DFT results

We ran DFT (r2SCAN) on single hydrogen atom at an oxygen vacancy site in a-InGaZnO4 (one H–Ga bond (1.53 Å) and one H–In bond (2.28 Å), first O neighbour of H at 2.52 Å, defect in the -1 charge state) (remark: a learned potential made the glass; this method's wavenumbers just missed their lab check) and found that its highest harmonic wavenumber of H is 1993 cm-1 and its Bader charge of H is -0.41 e. When the N_O–H_i pair in alpha-quartz SiO2 (+1 charge state, S = 1/2, symmetry close to C1) is calculated with hybrid DFT (HSE06), the net spin on all the H atoms is 0.05 electrons, the net spin on all the N atoms is 0.82 electrons, the net spin on all the O atoms is 0.14 electrons and the net spin on all the Si atoms is -0.01 electrons.